Ca2Nb2O7 (Fd-3m), Te substituting for Nb, 1 in 8 by PBE0 => calculated widest gap in the density of states around EF 1.248 eV, calculated HOMO-LUMO energy gap ΔEHL 1.238 eV, total spin magnetic moment of the cell 1 μB, largest atomic spin magnetic moment 0.174 μB [measured: undoped Ca2Nb2O7 (phase not stated): band gap 4.3 eV (powder)]